Computed values

compound, symmetry, functional, remark, most imaginary phonon frequency [cm⁻¹], highest phonon frequency ω_max [cm⁻¹], highest long-wavelength LO phonon frequency ω_LO [cm⁻¹]
CaY2F8, Fmm2, r²SCAN, has imaginary modes, -48, 540, 540